r2SCAN gives a neutral Sc-on-Mg antisite in Mg2Y3Sc (space group P4/mmm) (54-atom cell) a largest shift of a host atom of 0.176 Å.
r2SCAN gives a neutral Co-on-Si antisite in TaCoSi (space group Pnma) (24-atom cell) a mean outward shift of the defect site's first shell of neighbours of -0.033 Å and a largest shift of a host atom of 0.106 Å.
MACE-MPA-0 (machine-learned potential) predicts that orthorhombic TaRhP (space group Pnma, #62) has a volume of 14.3 Å³/atom.
MACE-MPA-0 (machine-learned potential) predicts that triclinic Fe4Co6Ni5Pd (space group P1, #1) has an elastic Debye temperature of 443.6 K.
mBEEF gives hexagonal MgCu2In(10-10) surface (space group P6_3/mmc, #194) (slab thickness = 11.3 Å) a work function of 3.99 eV.
HSE06 predicts that a neutral cesium antisite on the potassium site (Cs_{K}) in rhombohedral Cs2K2CdP2 (space group R-3m, #166) (49-atom supercell) has a mean outward shift of the defect site's first shell of neighbours of 0.069 Å and a largest shift of a host atom of 0.143 Å.
vdW-DF-cx predicts that rhombohedral BaLa2Co (space group R3m, #160) has a calculated band gap of 0.00 eV.
AM05 predicts that a neutral lead vacancy (V_{Pb}) in triclinic PbSnSe2 (space group P-1, #2) (32-atom simulation cell, with respect to the elemental phases) (remark: doubtful: it includes the strain energy of another functional's geometry) has a formation energy of 1.19 eV.